First-principles data

According to transition-state theory on optB88-vdW//r2SCAN+rVV10, the reaction [C4H9S]* + RuCp2 → C5H5* + [C4H9S]Ru(C5H5) (RuCp2 = bis(cyclopentadienyl)ruthenium) at a full inhibitor layer of butanethiol (bound by BuSH → C4H9S* + ½ H2; 5.7 per nm²) on bare Ru(0001) (1.57 nm² cell, gas at 10 Pa) (remark: not checked against measurements; a higher saddle may lie on the way; an inhibitor lifts off the surface, over an unknown barrier; from a constrained structure, not a true saddle; includes a rearrangement of the surface; the top may be a constrained point on the way into the layer; with estimated vibrations) has a log10 of the net rate per site in s⁻¹, ignoring competing reactions (150 °C) of -43.1, a log10 of the net rate per site in s⁻¹, ignoring competing reactions (250 °C) of -35.0 and a log10 of the net rate per site in s⁻¹, ignoring competing reactions (350 °C) of -29.4.
According to transition-state theory on rev-vdW-DF2//r2SCAN+rVV10, the reaction CF3C2H4SH → C3H4F3S* + H* (by S-H scission, opening one of the surface's Si-O bonds) on non-crystalline SiO₂ with 4.1 surface OH groups per square nanometer (surface cell area 1.45 nm², p = 10 Pa) (remark: this method missed its lab check on sticking probabilities; a lower path may exist; one patch of a glass that a learned potential made; the product can fall back, so it assumes a further step that takes 1 s; the slab has a lower form; with estimated vibrations) has a log10 of the net rate per site in s⁻¹, ignoring competing reactions (150 °C) of -11.7, a log10 of the net rate per site in s⁻¹, ignoring competing reactions (250 °C) of -12.1, a log10 of the net rate per site in s⁻¹, ignoring competing reactions (350 °C) of -12.5 and a log10 of the net rate per site in s⁻¹, ignoring competing reactions (450 °C) of -12.7.
According to transition-state theory on rev-vdW-DF2//r2SCAN+rVV10, the reaction Ta(NMe2)5 → Ta(NMe2)4* + NMe2* (Ta(NMe2)5 = pentakis(dimethylamido)tantalum) at a full inhibitor layer of aniline (bound by aniline → C6H6N* + ½ H2; 2.0 per nm²) on bare W(110) (1.48 nm² cell, gas at 10 Pa) (remark: not checked against measurements; a product has no bond to the surface, and might desorb; the product can fall back, so it assumes a further step that takes 1 s; with estimated vibrations) has a log10 of the net rate per site in s⁻¹, ignoring competing reactions (150 °C) of -14.3, a log10 of the net rate per site in s⁻¹, ignoring competing reactions (250 °C) of -13.1 and a log10 of the net rate per site in s⁻¹, ignoring competing reactions (350 °C) of -13.6.
According to transition-state theory on rev-vdW-DF2//r2SCAN+rVV10, the reaction C11H19O2* + H* → Hthd at a full inhibitor layer of 2,2,6,6-tetramethyl-3,5-heptanedione (enol) (bound by Hthd + OH* → C11H19O2* + H2O; 1.8 per nm²) on non-crystalline Al₂O₃ with 7.2 surface OH groups per square nanometer (in-plane cell area 1.11 nm²) (remark: r2SCAN+rVV10 missed its lab check on layers' densities and losses; crowded by its periodic images; one patch of a glass that a learned potential made; the slab has a lower form) has a log10 of the net rate per site in s⁻¹, ignoring competing reactions (150 °C) of -11.5, a log10 of the net rate per site in s⁻¹, ignoring competing reactions (250 °C) of -5.7, a log10 of the net rate per site in s⁻¹, ignoring competing reactions (350 °C) of -1.8 and a log10 of the net rate per site in s⁻¹, ignoring competing reactions (450 °C) of 1.0.
According to transition-state theory on optB88-vdW//r2SCAN+rVV10, the reaction Mo(CO)6 → Mo(CO)5* + CO at a full inhibitor layer of butanoic acid (bound by nPrCOOH + NH2* → C4H7O2* + NH3; 4.3 per nm²), less one molecule per cell, on amorphous Si₃N₄ surface with 4.3 NH₂ nm⁻² and 4.3 NH nm⁻² (surface cell area 1.16 nm², p = 10 Pa) (remark: not checked against measurements; an unconfirmed saddle; its edge-sharing tetrahedra may be unusually reactive; one patch of a glass that a learned potential made; the separated products may be too high; the slab has a lower form; with estimated vibrations) has a log10 of the net rate per site in s⁻¹, ignoring competing reactions (150 °C) of -11.9, a log10 of the net rate per site in s⁻¹, ignoring competing reactions (250 °C) of -9.7 and a log10 of the net rate per site in s⁻¹, ignoring competing reactions (350 °C) of -8.2.
At the transition-state theory on optB88-vdW//r2SCAN+rVV10 level, the reaction O-H* + HfCl4 → O-HfCl3* + HCl on non-crystalline Ta₂O₅ with 4.7 surface OH groups per square nanometer (surface cell area 1.27 nm², p = 10 Pa) (remark: r2SCAN+rVV10 missed its lab check on sticking probabilities; a lower path may exist; one patch of a glass that a learned potential made; other bonds change too; the slab has a lower form; with estimated vibrations) shows a log10 of the net rate per site in s⁻¹, ignoring competing reactions (150 °C) of 4.1, a log10 of the net rate per site in s⁻¹, ignoring competing reactions (250 °C) of 4.1, a log10 of the net rate per site in s⁻¹, ignoring competing reactions (350 °C) of 4.1 and a log10 of the net rate per site in s⁻¹, ignoring competing reactions (450 °C) of 4.0.
At the transition-state theory on rev-vdW-DF2//r2SCAN+rVV10 level, the reaction [C4H9S]* + HfCl4 → Cl* + [C4H9S]HfCl3 at a full inhibitor layer of butanethiol (bound by BuSH + OH* → C4H9S* + H2O; 4.1 per nm²), less one molecule per cell, on amorphous MoO₃ with an OH density of 4.1 nm⁻², as a model of native Mo oxide (surface cell area 1.46 nm², p = 10 Pa) (remark: not checked against measurements; no saddle was found; one patch of a glass that a learned potential made; the products lie above the transition state; with estimated vibrations) shows a log10 of the net rate per site in s⁻¹, ignoring competing reactions (150 °C) of -2.2, a log10 of the net rate per site in s⁻¹, ignoring competing reactions (250 °C) of -0.4 and a log10 of the net rate per site in s⁻¹, ignoring competing reactions (350 °C) of 0.7.
At the transition-state theory on ωB97M-V//r2SCAN+rVV10 level, the reaction O-H* + MoO2Br2 → O-MoOBr2(OH)* on OH-terminated a-WO₃ (4.1 OH/nm²) as a model for tungsten native oxide (surface cell area 1.46 nm², p = 10 Pa) (remark: r2SCAN+rVV10 missed its lab check on sticking probabilities; a lower path may exist; includes a surface proton's move; one patch of a glass that a learned potential made; the product can fall back, so it assumes a further step that takes 1 s; with estimated vibrations) shows a log10 of the net rate per site in s⁻¹, ignoring competing reactions (150 °C) of -7.7, a log10 of the net rate per site in s⁻¹, ignoring competing reactions (250 °C) of -9.0, a log10 of the net rate per site in s⁻¹, ignoring competing reactions (350 °C) of -9.8 and a log10 of the net rate per site in s⁻¹, ignoring competing reactions (450 °C) of -10.4.
At the transition-state theory on rev-vdW-DF2//r2SCAN+rVV10 level, the reaction Mo(NMe2)4 → Mo(NMe2)3* + NMe2* (Mo(NMe2)4 = tetrakis(dimethylamido)molybdenum) at a full inhibitor layer of butanethiol (bound by BuSH → C4H9S* + ½ H2; 5.9 per nm²), less one molecule per cell, on clean Mo(110) (surface cell area 1.54 nm², p = 10 Pa) (remark: not checked against measurements; from a constrained structure, not a true saddle; its electronic state is in doubt; the final products' energy is unknown; with estimated vibrations) shows a log10 of the net rate per site in s⁻¹, ignoring competing reactions (150 °C) of -75.0, a log10 of the net rate per site in s⁻¹, ignoring competing reactions (250 °C) of -61.7 and a log10 of the net rate per site in s⁻¹, ignoring competing reactions (350 °C) of -52.6.
At the transition-state theory on r2SCAN+rVV10 level, the reaction Ru(tmm)(CO)3 → Ru(tmm)(CO)2* + CO (Ru(tmm)(CO)3 = tricarbonyl(trimethylenemethane)ruthenium) at a full inhibitor layer of acetic acid (bound by AcOH + OH* → C2H3O2* + H2O; 5.6 per nm²) on Cu native-oxide surrogate, Cu₂O(100) with 5.6 bridging OH per square nanometer (surface cell area 1.43 nm², p = 10 Pa) (remark: not checked against measurements; a surface atom is drawn up, over an unknown barrier; from a constrained structure, not a true saddle; its electronic state is in doubt; the final products' energy is unknown; with estimated vibrations) shows a log10 of the net rate per site in s⁻¹, ignoring competing reactions (150 °C) of -42.1, a log10 of the net rate per site in s⁻¹, ignoring competing reactions (250 °C) of -34.3 and a log10 of the net rate per site in s⁻¹, ignoring competing reactions (350 °C) of -29.0.
At the transition-state theory on rev-vdW-DF2//r2SCAN+rVV10 level, the reaction Hf(NMe2)4 → Hf(NMe2)3* + NMe2* (Hf(NMe2)4 = tetrakis(dimethylamido)hafnium) at a full inhibitor layer of bis(dimethylamino)dimethylsilane (bound by SiMe2(NMe2)2 → SiC4H12N* + C2H6N*; 1.3 per nm²), less one molecule per cell, on bare C54 TiSi₂(001) surface (surface cell area 1.57 nm², p = 10 Pa) (remark: not checked against measurements; the product can fall back, so it assumes a further step that takes 1 s; the slab has a lower form; with estimated vibrations) shows a log10 of the net rate per site in s⁻¹, ignoring competing reactions (150 °C) of -0.2, a log10 of the net rate per site in s⁻¹, ignoring competing reactions (250 °C) of 0.1 and a log10 of the net rate per site in s⁻¹, ignoring competing reactions (350 °C) of 0.3.
According to transition-state theory on rev-vdW-DF2//r2SCAN+rVV10, the reaction MoO2Cl2 → MoO2Cl* + Cl* at a full inhibitor layer of CF3COOH (bound by CF3COOH → C2O2F3* + ½ H2; 5.6 per nm²) on bare TiN(100) (1.78 nm² cell, gas at 10 Pa) (remark: not checked against measurements; a higher saddle may lie on the way; its electronic state is in doubt; the product can fall back, so it assumes a further step that takes 1 s; with estimated vibrations) has a log10 of the net rate per site in s⁻¹, ignoring competing reactions (250 °C) of -42.6, a log10 of the net rate per site in s⁻¹, ignoring competing reactions (400 °C) of -36.3 and a log10 of the net rate per site in s⁻¹, ignoring competing reactions (550 °C) of -32.2.
At the transition-state theory on rev-vdW-DF2//r2SCAN+rVV10 level, the reaction O-[C3H7Cl2Si]* + HfCp(NMe2)3 → O-Hf(C5H5)(NMe2)2* + [C3H7Cl2Si]NMe2 (HfCp(NMe2)3 = (cyclopentadienyl)tris(dimethylamido)hafnium) at a full inhibitor layer of trichloro(propyl)silane (bound by Si(nPr)Cl3 + H* → SiC3H7Cl2* + HCl; 2.5 per nm²) on non-crystalline HfO₂ with 6.7 surface OH groups per square nanometer (surface cell area 1.19 nm², p = 10 Pa) (remark: not checked against measurements; from a constrained structure, not a true saddle; one patch of a glass that a learned potential made; the final products' energy is unknown; with estimated vibrations) shows a log10 of the net rate per site in s⁻¹, ignoring competing reactions (150 °C) of -43.1, a log10 of the net rate per site in s⁻¹, ignoring competing reactions (250 °C) of -36.3 and a log10 of the net rate per site in s⁻¹, ignoring competing reactions (350 °C) of -31.6.
According to transition-state theory on r2SCAN+rVV10, the reaction [C4H12NSi]* + Ru(tmm)(CO)3 → [C4H12NSi]Ru(tmm)(CO)2* + CO (Ru(tmm)(CO)3 = tricarbonyl(trimethylenemethane)ruthenium) at a full inhibitor layer of bis(dimethylamino)dimethylsilane (bound by SiMe2(NMe2)2 + H* → SiC4H12N* + C2H7N; 1.9 per nm²) on disordered RuO2 layer on Ru(0001), with 3.8 OH per nm² (a model of ruthenium's native oxide) (1.57 nm² cell, gas at 10 Pa) (remark: not checked against measurements; an unconfirmed saddle; one patch of a glass that a learned potential made; with estimated vibrations) has a log10 of the net rate per site in s⁻¹, ignoring competing reactions (150 °C) of -19.3, a log10 of the net rate per site in s⁻¹, ignoring competing reactions (250 °C) of -15.8 and a log10 of the net rate per site in s⁻¹, ignoring competing reactions (350 °C) of -13.5.
According to transition-state theory on optB88-vdW//r2SCAN+rVV10, the reaction MoF6 → MoF5* + F* on wz-CoO(0001) with 5.7 bridging OH nm⁻², as a model of the native oxide on cobalt (surface cell area 1.40 nm², p = 10 Pa) (remark: r2SCAN+rVV10 missed its lab check on sticking probabilities; a higher saddle may lie on the way; a lower path may exist; a structure isn't fully relaxed; includes a rearrangement of the surface; other bonds change too; the saddle may be that of another motion; this method nearly closes the oxide's gap) has a log10 of the net rate per site in s⁻¹, ignoring competing reactions (150 °C) of 1.5, a log10 of the net rate per site in s⁻¹, ignoring competing reactions (250 °C) of 1.5, a log10 of the net rate per site in s⁻¹, ignoring competing reactions (350 °C) of 1.5 and a log10 of the net rate per site in s⁻¹, ignoring competing reactions (450 °C) of 1.5.
At the transition-state theory on optB88-vdW//r2SCAN+rVV10 level, the reaction aniline → C6H6N* + H* (by C-H scission) on clean Co(0001) (surface cell area 0.84 nm², p = 10 Pa) (remark: r2SCAN+rVV10 missed its lab check on sticking probabilities; assumes that the H is carried off; with estimated vibrations) shows a log10 of the net rate per site in s⁻¹, ignoring competing reactions (150 °C) of 3.1, a log10 of the net rate per site in s⁻¹, ignoring competing reactions (250 °C) of 4.3, a log10 of the net rate per site in s⁻¹, ignoring competing reactions (350 °C) of 4.3 and a log10 of the net rate per site in s⁻¹, ignoring competing reactions (450 °C) of 4.0.
At the transition-state theory on optB88-vdW//r2SCAN+rVV10 level, the reaction O-H* + Ru(EtCp)2 → O-Ru(EtCp)* + EtCpH (Ru(EtCp)2 = bis(ethylcyclopentadienyl)ruthenium) at a full inhibitor layer of ethanol (bound by EtOH + OH* → C2H5O* + H2O; 4.5 per nm²), less one molecule per cell, on hydroxylated monoclinic ZrO2(-111), with 4.5 bridging OH per nm² (1.33 nm² cell, gas at 10 Pa) (remark: not checked against measurements; with estimated vibrations) shows a log10 of the net rate per site in s⁻¹, ignoring competing reactions (150 °C) of -16.6, a log10 of the net rate per site in s⁻¹, ignoring competing reactions (250 °C) of -13.5 and a log10 of the net rate per site in s⁻¹, ignoring competing reactions (350 °C) of -11.6.
At the transition-state theory on r2SCAN+rVV10 level, the reaction HfCp(NMe2)3 → Hf(C5H5)(NMe2)2* + NMe2* (HfCp(NMe2)3 = (cyclopentadienyl)tris(dimethylamido)hafnium) at a full inhibitor layer of methanethiol (bound by MeSH → CH3S* + ½ H2; 6.1 per nm²), less one molecule per cell, on clean Cu(111) (surface cell area 1.48 nm², p = 10 Pa) (remark: not checked against measurements; an unconfirmed saddle; the inhibitors move aside, over an unknown barrier; the product can fall back, so it assumes a further step that takes 1 s; with estimated vibrations) shows a log10 of the net rate per site in s⁻¹, ignoring competing reactions (150 °C) of -22.2, a log10 of the net rate per site in s⁻¹, ignoring competing reactions (250 °C) of -21.2 and a log10 of the net rate per site in s⁻¹, ignoring competing reactions (350 °C) of -20.6.
At the transition-state theory on HSE06-D3(BJ)//r2SCAN+rVV10 level, the reaction O-H* + Ru(tmm)(CO)3 → O-Ru(CO)3(tmm·H)* (Ru(tmm)(CO)3 = tricarbonyl(trimethylenemethane)ruthenium) at a full inhibitor layer of butanethiol (bound by BuSH + OH* → C4H9S* + H2O; 5.2 per nm²), less one molecule per cell, on non-crystalline InGaZnO₄ with 6.9 surface OH groups per square nanometer (surface cell area 1.16 nm², p = 10 Pa) (remark: not checked against measurements; a higher saddle may lie on the way; from a constrained structure, not a true saddle; one patch of a glass that a learned potential made; the product can fall back, so it assumes a further step that takes 1 s; the slab has a lower form; with estimated vibrations) shows a log10 of the net rate per site in s⁻¹, ignoring competing reactions (150 °C) of -41.0, a log10 of the net rate per site in s⁻¹, ignoring competing reactions (250 °C) of -35.8 and a log10 of the net rate per site in s⁻¹, ignoring competing reactions (350 °C) of -32.2.
At the transition-state theory on optB88-vdW//r2SCAN+rVV10 level, the reaction HfCp(OMe)3 → Hf(C5H5)(OMe)2* + OMe* (HfCp(OMe)3 = (cyclopentadienyl)trimethoxohafnium) on non-crystalline TiO₂ with 4.1 surface OH groups per square nanometer (surface cell area 1.46 nm², p = 10 Pa) (remark: r2SCAN+rVV10 missed its lab check on sticking probabilities; one patch of a glass that a learned potential made; the product can fall back, so it assumes a further step that takes 1 s; the saddle may be that of another motion; with estimated vibrations) shows a log10 of the net rate per site in s⁻¹, ignoring competing reactions (150 °C) of -4.2, a log10 of the net rate per site in s⁻¹, ignoring competing reactions (250 °C) of -3.4, a log10 of the net rate per site in s⁻¹, ignoring competing reactions (350 °C) of -5.4 and a log10 of the net rate per site in s⁻¹, ignoring competing reactions (450 °C) of -7.3.